LDA run on Pd9InSn2 intermetallic (space group P-3m1, #164) (remark: doubtful: it includes the strain energy of another functional's geometry) finished: ΔE_mix vs. Pm-3m Pd3Sn and Pm-3m Pd3In = 1.087 meV/atom